DFT results

[TASK] V_Ga(H)_2 defect near the interface of an Al2O3 overlayer on GaN(0001), interface 1 (Al2O3 on Ga-polar GaN(0001)), 3.4 Å into the GaN (remark: one site in one model; includes a wider rearrangement of the stack; the same calculation in HSE06 missed its lab check): transition level above valence band of GaN (+3/+2) = 0.71 eV, transition level above valence band of GaN (+2/-1) = 0.50 eV
[r2SCAN] N vacancy with added H and F near the interface of Si3N4 on the polar faces of GaN, interface 1 (Si3N4 on Ga-polar GaN(0001)), 1.4 Å into the GaN (remark: one site in one model; a metastable level in HSE06; the same calculation in HSE06 missed its lab check): transition level above valence band of GaN (+3/+2) = 1.74 eV, transition level above valence band of GaN (+2/+1) = 1.14 eV
[r2SCAN] an N vacancy with added 2 H near the interface of Al2SiO5 on GaN(0001), 1.5 Å into the GaN from interface 1, the Ga face, (0001), of GaN against Al2SiO5 (remark: one site in one model; the passivant doesn't stay bonded at the defect; the defect moves or rebonds away from this site; includes a wider rearrangement of the stack; an unsure charge correction; the same calculation in HSE06 missed its lab check): transition level above valence band of GaN (+5/+3) = 0.97 eV